First-principles data

Within r²SCAN+rVV10, the band of the Hf-O stretch of O bonded to Hf and Sn (one mode per cell) at the reacting site after the step Sn-O-H* + HfCl4 → Sn-O-HfCl3* + HCl (earlier: SnCl4 binds at O-H and loses Cl as HCl, then H2O replaces the grafted group's Cl with OH, releasing HCl (three times)) on α-cristobalite SiO₂(101) with a single-silanol density of 4.9 nm⁻² (slab model with a cell area of 1.6 nm²) (remark: the product may have lower forms) is found to have a d_avg of the bonds involved in the stretching mode of 1.978 angstrom and a Cartesian interatomic force constant along the bond of 15.9 eV/Å².